{"compound": "tetragonal PtCuRh4Sc2B2", "space_group": "I4/mmm, tetragonal", "method": "PET-MAD-S 1.6 (machine-learned potential)", "remark": "doubtful: the cell and its end members may not have kept one structure", "mixing enthalpy with respect to P4/mmm ScRh2PtB and P4/mmm ScRh2CuB [meV per atom]": 1.682}